Calculated properties

At the PBEsol ΔSCF on r2SCAN+rVV10 geometries level, an O atom (bonded to C, and to Hf of the surface; accepting an H bond from O) of intact adsorbed acetylacetone (enol) on amorphous HfO2 surface at a coverage of 6.7 F atoms per nm² (surface coverage 0.84 nm⁻²) (remark: its lab check passed, but had no case like this; one small patch, and a learned potential made the glass; the surface is metastable, as it has a lower form) shows a core-level O 1s binding energy (from the vacuum level of the adsorbate-free surface, calibrated to one measured line) of 538.41 eV and a core-level O 1s binding-energy shift (relative to the substrate's own line) of 2.63 eV.
At the r2SCAN on r2SCAN+rVV10 geometries level, the adsorbed product of the step O-SiMe2(NMe2)* + O3 → O-SiMe(NMe2)(OOOMe)* (earlier: SiMe2(NMe2)2 binds at O-H and loses NMe2 as HNMe2) on hydroxylated α-cristobalite SiO2(101) (single silanols, 4.9 OH/nm²) (surface coverage 0.61 nm⁻²) (remark: the product may have lower forms) shows a shift of the vacuum level by the adsorbate (relative to the adsorbate-free surface) of -0.02 eV.
At the PW6B95-D3(BJ)//ωB97X-D3(BJ) level, the gas-phase oxidative addition CuI + CH3OH → CuH(CH3O)I (remark: the same calculation in ωB97M-V missed its lab check on activation energies) shows an activation enthalpy at 298 K (from separated reactants, triplet path) of 271.7 kJ/mol.
At the rev-vdW-DF2 level, Co/Si-terminated CoSi2(110) with adsorbed PH shows a net Bader charge on the adsorbate of -0.53 e, a work function change on adsorption (one adsorbate per 1.21 nm²) of -0.14 eV and a highest harmonic wavenumber of the adsorbate of 2258 cm-1.
At the binary-encounter-Bethe (BEB) theory on G0W0 levels//ωB97X-D3(BJ) level, gaseous Sn(SH)4 (name: tetrakis(sulfanyl)tin) (remark: this method missed its lab check) shows a peak total electron-impact ionization cross section of 20.9 Å².
According to HSE06, a C vacancy near the interface of SiO2 on the polar faces of 4H-SiC (model 3) (SiC side of interface 1 between Si-face 4H-SiC(0001) and SiO2, depth 1.2 Å, site with bonds to 4 Si) (remark: one site in one model; the defect moves or rebonds away from this site; this method missed its lab check) has an isotropic Si-29 hyperfine coupling of the atom with the most spin (charge state +1) of -341.3 MHz.
At the r2SCAN level, cleavage on the (110) plane of TiSi2 (Cmcm) (C49 structure, axes a < c < b, cut between atomic planes 0.70 Å apart, with Ti outermost on both sides) (remark: r2SCAN probably overstates the clean faces' magnetism) shows a rigid separation energy (at a rigid opening of 1.05 Å) of 2.412 J/m², a rigid separation energy (at a rigid opening of 1.4 Å) of 3.016 J/m², a rigid separation energy (at a rigid opening of 1.9 Å) of 3.560 J/m², a rigid separation energy (at a rigid opening of 2.6 Å) of 3.948 J/m², a rigid separation energy (at a rigid opening of 3.6 Å) of 4.209 J/m² and a rigid separation energy (rigidly separated, far apart) of 4.332 J/m².
At the ωB97X-D3(BJ) level, the transition state of the gas-phase insertion Ti(N(CH3)2)2Cl2 + SiCl2 → Ti(N(CH3)2)2(SiCl3)Cl (via the spin-singlet route) shows a magnitude of the imaginary frequency of 161 cm-1 and a total Hirshfeld charge on the first reactant's atoms of 0.10 e.